compound & case & theory & remark & thermochemical threshold energy at 0 K [eV] \\
\hline
gas-phase dissociative electron attachment e⁻ + Co(acac)3 → Co(acac)2⁻ + acac & acac: acetylacetonato & r2SCAN-D4//ωB97X-D3(BJ) & not checked against measurements; a ground state's spin is unsure & 2.13 \\
gas-phase dissociative electron attachment e⁻ + NiPr2 → NiPr⁻ + iPr & parent molecule: diisopropylaminyl radical & r2SCAN-D4//ωB97X-D3(BJ) & not checked against measurements & 2.51 \\
reaction WF$_{5}$(NH$_{2}$)(g) + e⁻ → WF$_{5}$⁺(g) + NH$_{2}$⁻(g) + e⁻ & - & B2GP-PLYP-D3(BJ)//ωB97X-D3(BJ) & not checked against measurements & 11.78 \\
gas-phase dissociative ionization e⁻ + HfI(NMe2)3 → Hf(NMe2)3 + I⁺ + 2 e⁻ & - & ωB97M-V//ωB97X-D3(BJ) & not checked against measurements; includes a large, rough spin-orbit shift & 14.58 \\